According to RPBE, carbon at a Σ5 coincidence-site-lattice symmetric tilt boundary in fcc Rh, (310) plane and [001] tilt axis (1.09 at/nm² of solute) (remark: the same calculation in r2SCAN missed its lab check) has a segregation energy from its most stable site in bulk Rh (negative if bound) (most stable site) of -0.71 eV.